First-principles data

- tetragonal LaC2(100) surface, 3.9 Å film: GGA-PBEsol N(E) within ~0.2 eV of EF 0.334 states/eV per atom
- WMo2TiSe8 [P-6m2], Ti_Mo[0] center, 36-atom cell: PBE+D3(BJ) N(E) within ~0.4 eV of EF 0.334 states/eV per atom
- ordered Ta0.5Nb0.5B [Amm2], Cl_B center (site 1 of 2), 25% Cl: GGA-PBEsol lattice parameter along the a axis 3.498 Å, b-axis length 3.271 Å, c 8.548 Å, average bond length at the dopant site (2 nearest neighbors) 2.392 Å, lattice volume change on a per-atom basis 9.509 %
- LiAgI2O6 [P3]: MACE-MPA-0 (machine-learned potential) formation energy from the elements -0.79 eV/atom
- TaNbC [P3m1], neutral Ta vacancy, 27-atom cell, from the pure elements: PET-OMat-S (machine-learned potential) formation enthalpy 4.30 eV
- TiSn2S6 [C2/m]: GLLB-SC calculated band-gap energy 0.79 eV
- ZrGeSi(010) surface [Fdd2], 9.1 Å film: PET-OMat-S (machine-learned potential) surface energy γ 1.41 J m⁻²
- Al6Te2SSe3, Sb_Se center (site 2 of 2) in a sheet, 1 in 9: GGA-PBE (remark: doubtful: it includes the strain energy of another functional's geometry) substitutional energy 2.33 eV
- Ge2SiN4 [Cc]: GGA-PBEsol calculated largest spacing between adjacent energy levels near the Fermi level 2.355 eV, calculated energy gap between occupied and unoccupied states 2.355 eV
- GeC [Imm2]: vdW-DF-cx (remark: doubtful: it includes the strain energy of another functional's geometry) formation energy from the elements 0.81 eV/atom
- ordered In0.25Ga0.75Te [P3m1], Fe_Ga center (site 1 of 3), 1 in 12: LDA (remark: doubtful: the moment doesn't fit the electron count, so bands are partly filled on this k-mesh) total spin magnetic moment of the cell 3.208 μ_B, maximum local spin moment 2.948 μ_B
- CrTiN2 [R-3m]: HSEsol (remark: doubtful) maximum local spin moment 2.662 μ_B
- LiSbSe2(010) surface [Cm], 8.6 Å film: HSE06@PBE calculated direct band gap 0.821 eV
- Pt3CoSi4 [Cmc21]: GGA-PBEsol N(E) within ~0.4 eV of EF 0.249 states/eV per atom
- ordered Ba0.5Sr0.5Zr0.5Ti0.5O3 [I-4]: MACE-MPA-0+D3(BJ) (machine-learned potential) incompressibility 160 GPa
- InGaAlP3 [Cm]: GGA-PBEsol lattice parameter along the a axis 13.11 Å, b-axis length 3.949 Å, c 5.596 Å, ρ 3.860 g/cm³, mean nearest-neighbor separation 2.385 Å, conventional-cell β 115.2 deg
- ordered Mg0.25Zn0.75O [Pm-3m]: GGA-PBE highest Γ-point phonon frequency of the simulation cell 462.9 cm-1, ΔE_mix vs. Fm-3m ZnO and Fm-3m MgO -9.011 meV/atom
- ordered Mg0.25Cd0.5Zn0.25S(11-20) surface [P3m1], 4.0 Å film: PW91 calculated direct band gap 3.079 eV
- ordered NbMoSe3Te0.5S0.5 [P3m1]: PBE+rVV10L N(E) within ~0.4 eV of EF 0.448 states/eV per atom
- Sn2Si2Ge3C [Cm]: PET-MAD-S 1.6 (machine-learned potential) volume per atom 21.5 Å3/atom
- SbBr3 [C2/m], sheet, 2 layers: PBE+D3(BJ) energy of cleavage 0.18 J m⁻²
- ordered AlP0.375As0.25Sb0.375 [P3m1], Sb_Al[0] center (next to 1 As and 3 Sb), 48-atom cell: HSEsol calculated largest spacing between adjacent energy levels near the Fermi level 1.016 eV, calculated energy gap between occupied and unoccupied states 1.016 eV
- ordered NaTa0.5Nb0.5O3 [P4/m]: MACE-MPA-0 (machine-learned potential) GH 100.6 GPa, aggregate Young's modulus Y (VRH) 240.6 GPa, highest Γ-point phonon frequency of the simulation cell 880.1 cm-1
- Ti6CN5 [P-1]: LDA N(E) within ~0.4 eV of EF 0.386 states/eV per atom
- Au3Ag [C2/m], (010) surface, 5.7 Å film: GGA-PBEsol mean nearest-neighbor separation 2.756 Å, film thickness t from the outermost nuclear positions 4.171 Å, separation of the closest pair of atoms 2.740 Å
- ordered CdInAl0.5Ga0.5O4 [C2/m]: GGA-PBE average distance from Ga to its 6 nearest neighbors 2.057 Å, average distance from Al to its 6 nearest neighbors 1.985 Å
- Zn3SSe2 [Cmc2_1]: r²SCAN formation energy from the elements -0.88 eV/atom
- Fe3Ni2(10-11) surface [R-3m], 9.9 Å film: WC work function 4.15 eV
- ordered K0.25Na0.75In0.5Al0.5 [P-4m2], Pb_In center (site 2 of 2), 1 in 8: GGA-PBEsol lattice parameter along the a axis 5.143 Å, c 7.349 Å, average bond length at the dopant site (8 nearest neighbors) 3.267 Å, lattice volume change on a per-atom basis 1.021 %
- ordered Mg0.5Cd0.5S(11-20) surface [P3m1], 8.2 Å film: GGA-PBEsol ionisation energy 6.31 eV
- Mg3NiO4 [Pm-3m]: GGA-PBE (remark: not the ground state) N(E) within ~0.4 eV of EF 0.216 states/eV per atom, maximum local spin moment 1.039 μ_B
- HfZrVN3 [P3m1]: GGA-PBEsol (remark: doubtful) lattice parameter along the a axis 3.126 Å, c 7.481 Å